* calcium zinc oxysulfide (CaZnOS) (P6₃mc): r2SCAN meta-GGA magnetic moment per atom 0.0 μB/atom
* Zr2TiO6 (Pbcn): r2SCAN meta-GGA optical dielectric constant 5.41, min. optical phonon freq. (Γ point) 71 cm⁻¹, frequency of the highest optical mode at the Γ point (LO–TO splitting included) 847 cm⁻¹, mean wavenumber of the polar vibrational modes 128 cm⁻¹
* ordered Mg₀.₂₅Hg₀.₇₅S (P4̄3m): AMSET without the carriers' screening of phonons (r2SCAN's bands fitted to HSE06's, with spin-orbit coupling) hole mobility at 900 K (AMSET) 3 cm²/Vs, AMSET-calculated p-type power factor maximized over carrier concentration at 900 K 14.7 μW/(cm K²), Seebeck coefficient calculated with AMSET at 900 K and a hole concentration of 10¹⁹ cm⁻³ 561 μV K⁻¹, ZT_max (p-type, T = 900 K, κ_ph assumed) 0.83, hole drift mobility along the second-best axis at T = 900 K from AMSET 3 cm²/Vs, polar optical phonon scattering rate of holes in the pure crystal at 900 K 509.8 per ps
* CaZr₂Pd₉ intermetallic (P4/mmm): r2SCAN meta-GGA crystallographic density D_x 9.98 g/cc, signed distance to the hull of all other phases (positive above) -9 meV/atom, energy of cohesion 4.96 eV/atom, N(E_F) 0.26 per eV per atom
* AgZnInTe3 (Cc), (010) surface: r2SCAN+rVV10 E_vac − E_VBM 5.1 eV
* copper zirconium telluride Cu₂ZrTe₃ (C2/m): r2SCAN+rVV10 width of the spectral range with hyperbolic behavior 0.00 eV, C* 2, CIELAB L* 70, color coordinate a* 0.00, color coordinate b* 2.1, solar-weighted absorptance of a planar surface 61 %
* scandium hafnium nitride Sc₂Hf₃N₄ (P3̄m1): the bands' velocities (r2SCAN, with PBEsol's spin-orbit correction) Drude plasma frequency from r2SCAN, SOC-corrected where applicable 3.02 eV
* zinc-blende gallium(III) phosphide (F4̄3m), temperature: 300: Boltzmann equation in PET-MAD, on a structure that the potential relaxed and DFT didn't direction-averaged lattice thermal conductivity at 300 K from the phonon BTE with a machine-learning interatomic potential 88.39 W/(m·K), lattice thermal conductivity along the most conductive direction at 300 K from the Boltzmann transport equation with a machine-learned potential 88.39 W/(m·K), lowest principal lattice thermal conductivity (LTC) at 300 K from a phonon BTE calculation with a machine learning potential (MLP) 88.39 W/(m·K), max-to-min anisotropy ratio of the phonon thermal conductivity at 300 K from BTE calculations with a machine-learned force field 1.00, mean lattice contribution to the thermal conductivity at 300 K with all elements monoisotopic (Boltzmann equation, machine-learnt potential) 96.06 W/(m·K), phonon ⟨Γ/ω⟩ at 300 K (MLIP, BTE) 0.58 % [measured: thermal conductivity = 110 W/(m K) (zincblende, 298 K)]
* indium gallium oxide In₂Ga₄O₉ (P3̄c1): HSE06 hybrid DFT calculated minimum direct band gap 3.75 eV
* barium metal (Ba) (Im3̄m): r2SCAN, with independent particles 193 nm k value of the film 0.71, film RI at 193 nm 0.49
* yttrium hafnium fluoride YHfF₇ (P2₁): r2SCAN0 optical dielectric constant 2.07, min. optical phonon freq. (Γ point) 37 cm⁻¹, frequency of the highest optical mode at the Γ point (LO–TO splitting included) 660 cm⁻¹
* yttrium dioxymonocyanamide (Y₂O₂(CN₂)) (P3̄m1): rev-vdW-DF2 magnetic moment per atom 0.0 μB/atom
* copper magnesium vanadium oxide Cu₃MgV₄O₁₄ (P1): r2SCAN+U+rVV10 calculated electronic band gap 2.0 eV
* magnesium zinc sulfide MgZn₂S₃ (Cmc2₁): HSEsol calculated minimum direct band gap 3.76 eV, crystallographic density D_x 3.43 g/cc, signed distance to the hull of all other phases (positive above) 26 meV/atom
* TaAu3 (I4/mmm): r2SCAN meta-GGA shear modulus of elasticity 53 GPa, E-modulus 147 GPa
* BaAgZn (P-6m2): r2SCAN meta-GGA r2SCAN plasma frequency 4.77 eV, ρ(300 K) for 8 nm × 8 nm wire from r2SCAN 33.4 micro-ohm cm, phonon-limited resistivity at 77 K from the Ziman formula (r2SCAN) 5.32 micro-ohm cm, Drude relaxation time at 300 K 8.9 fs, temperature coefficient of the phonon-limited resistivity at 300 K in r2SCAN 0.341 % per K, ratio of the largest to the smallest principal resistivity calculated with r2SCAN 1.55